Computed values

According to r2SCAN, a thin (001)-oriented layer of Sc2Zr2N3 (approximately 11 Å thick, indexed in the ordered unit cell, with Ti on the outermost Zr sites) has a calculated electronic band gap of 0.00 eV. According to HSE06, a LaAuAl(100) slab (space group Imm2, No. 44) (d_slab = 4.6 Å) has an electronic DOS in a window of about ±0.2 eV centered on the Fermi energy of 0.626 states/eV per atom. At the PBEsol level, HfTiCu (space group P4/mmm, No. 123) shows an electronic DOS in a window of about ±0.2 eV centered on the Fermi energy of 0.571 states/eV per atom, an arithmetic mean of the Voigt and Reuss shear moduli of 57.91 GPa, a Young's modulus (Voigt–Reuss–Hill average) of 151.6 GPa, a stiffness matrix element C11 of 210.5 GPa, a stiffness matrix element C12 of 79.05 GPa and a stiffness matrix element C13 of 110.6 GPa. According to PBEsol, a (10-10) film of Hf6ZnSn2 (about 13 Å thick (on the ordered crystal's own axes), with Pb for the outermost Sn) has an E_vac − E_F of 4.08 eV. According to r2SCAN, RuAl2 (space group I4/mmm, No. 139) has a cell length a of 3.123 Å and a lattice constant c of 8.434 Å. According to r2SCAN+SOC, Zr substituting for Sr (4-fold site) in Sr3Mg2 (space group P4/mbm) (1 in 18) has an electronic DOS in a window of about ±0.4 eV centered on the Fermi energy of 1.024 states/eV per atom. According to r2SCAN, a Sn4SbP2(10-11) slab (space group R-3m, No. 166) (d_slab = 10.5 Å) has an E_surf of 0.44 J m-2. At the PBEsol level, Ti5Au2Al (space group I4/mmm, No. 139) shows an electronic DOS in a window of about ±0.2 eV centered on the Fermi energy of 0.966 states/eV per atom, an arithmetic mean of the Voigt and Reuss shear moduli of 60.44 GPa, a Young's modulus (Voigt–Reuss–Hill average) of 157.6 GPa, a stiffness matrix element C11 of 188.0 GPa, a stiffness matrix element C12 of 99.20 GPa and a stiffness matrix element C13 of 111.5 GPa. At the r2SCAN+rVV10 level, a neutral Mo-on-Te antisite (site 3 of 4) in Mo3VTe8 (space group Imm2) (24-atom cell, from the pure elements) (remark: doubtful: it includes the strain energy of another functional's geometry) shows a defect formation energy of 4.30 eV. At the HSE06 level, Pd substituting for Cu in TiCu2Al (space group Fm-3m) (1 in 16) shows an electronic DOS in a window of about ±0.4 eV centered on the Fermi energy of 0.282 states/eV per atom. According to HISS, the (100) surface of ScNb2B4 (space group Immm) (7.8 Å film) has an electronic DOS in a window of about ±0.2 eV centered on the Fermi energy of 0.356 states/eV per atom. At the optB88-vdW level, a SrCa2Cu9(100) slab (space group C2/m, No. 12) (d_slab = 8.4 Å) (remark: doubtful: it includes the strain energy of another functional's geometry) shows an E_surf of 1.24 J m-2. According to r2SCAN, a CrMoAs2(010) slab (space group Pmc21, No. 26) (d_slab = 18.7 Å) has an E_vac − E_F of 3.36 eV. According to r2SCAN, a Ba2CdAsBi(100) slab (space group Cmc21, No. 36) (d_slab = 4.7 Å) has an ionization potential (IP) of 2.45 eV. According to r2SCAN+D3(BJ), Hf3PtSe8 (space group C2/m, No. 12) has a calculated electronic band gap of 0.54 eV. At the r2SCAN-L level, Ge on the Si site (Ge_Si) in Pd5SnSi (space group P4/mmm, No. 123) (on 1 of 4 sublattice sites) (remark: doubtful: it includes the strain energy of another functional's geometry) shows a substitution energy E_sub of 0.52 eV. According to HSE06, Al on the B site (Al_B) in CuBC4N4 (space group P-43m, No. 215) (on 1 of 4 sublattice sites) has a calculated widest band gap in the vicinity of the Fermi level of 4.575 eV and a calculated gap between the highest occupied and lowest unoccupied levels of 4.575 eV. At the HSE06 level, Ge4S2SeTe (space group P21/m) (remark: doubtful: it includes the strain energy of another functional's geometry) shows a formation energy per atom of -0.09 eV per atom. At the r2SCAN level, TiTaB3 (space group Cmcm, No. 63) shows a formation energy per atom of -1.01 eV per atom. According to vdW-DF-cx, SrMgAg (space group Pnma, No. 62) has an electronic DOS in a window of about ±0.4 eV centered on the Fermi energy of 0.570 states/eV per atom. According to PBEsol, Zr substituting for Y in YAu4Zn3 (space group R-3m) (1 in 4) has a substitution energy E_sub of 0.99 eV. According to HSE06, a thin (100)-oriented layer of Ag2Sn (thickness of about 7 Å, with substitution of the outermost Sn by Bi) has an E_vac − E_F of 4.24 eV. According to vdW-DF2, a Tc2P3(100) slab (space group C2/m, No. 12) (d_slab = 10.2 Å) (remark: doubtful: it includes the strain energy of another functional's geometry) has an E_surf of 0.75 J m-2. According to PBEsol, a neutral Ag vacancy (12-fold site) in CaAg4P2 (space group Cmmm) (35-atom cell) has a maximum host-atom displacement of 0.127 Å.